Calculated properties

magnesium boronitride (P6<sub>3</sub>/mmc) was studied in HSE06 with spin-orbit coupling where it matters, at 300 K, where its m*<sub>DOS</sub>,e (HSE06) equals 0.36 m_e.
Within DFT (PBEsol), Nb<sub>3</sub>Be<sub>2</sub>B<sub>2</sub> (Immm) is found to have a heat of formation of -0.58 eV atom⁻¹.
Within r2SCAN meta-GGA, MoSe (P63/m) is found to have a bulk modulus B of 26 GPa.
The (001) surface of Hf5ZrC4 (C2/m) was studied in r2SCAN meta-GGA, where its γ<sub>surf</sub> equals 2.22 J/m².
Within r2SCAN meta-GGA, Hf2TaC3 (Pnma) is found to have a heat of formation of -0.98 eV atom⁻¹.
Mo3MnB4 (Pm) was studied in r2SCAN meta-GGA, where its theoretical density equals 7.99 g cm⁻³, its ΔE vs. competing phases equals 31 meV/atom, its crystal binding energy relative to isolated atoms equals 6.09 eV atom⁻¹ and its total DOS at the Fermi energy equals 0.35 per eV per atom.
Within r²SCAN+rVV10, Sr3Ge2O7 (P-1) is found to have a magnetization M of 0.00 μB per atom.
The (10-12) surface of Mn10Pb3Sn3 (P-62m) was studied in r2SCAN meta-GGA, where its γ<sub>surf</sub> equals 0.58 J/m².
Within r²SCAN+DMFT at 600 K with a fixed double counting, paramagnetic, Ni<sub>7</sub>Ir<sub>3</sub> (C2/m) (double counting: fixed, kelvin: 600) is found to have a band gap of the paramagnetic state from DMFT of 0.0 eV, a DMFT mass enhancement 1/Z of 1.38 and a maximum single-axis long-lived local moment of the paramagnetic phase from DMFT of 0.16 Bohr magnetons.
KBaPrWO<sub>6</sub> (F-43m) was studied in r2SCAN meta-GGA, where its atomic volume equals 15.7 Å³ per atom.
Within r2SCAN meta-GGA, VPd6Cd (P4/mmm) is found to have a largest atomic magnetic moment of 1.34 Bohr magnetons, a μ<sub>0M</sub> of 0.00 T, a magnitude of the spin polarisation P at the Fermi energy of 0.00 % and an energy of the lowest non-ferromagnetic order relative to the ferromagnetic state of -54 meV per magnetic atom.
The (001) surface of TiPd3In (P4/mmm) was studied in r2SCAN meta-GGA (remark: on (001), O next to In, H to Pd), where its r²SCAN barrier height E<sub>b</sub> for dissociative chemisorption of gaseous H<sub>2</sub>O equals 1.00 eV, its r2SCAN H<sub>2</sub>O* dissociation barrier equals 1.36 eV, its transition-state (TS) energy for H<sub>2</sub>O splitting at the r2SCAN level equals 1.003 eV and its r2SCAN energy of H<sub>2</sub>O fragments coadsorbed on neighboring sites equals 0.00 eV.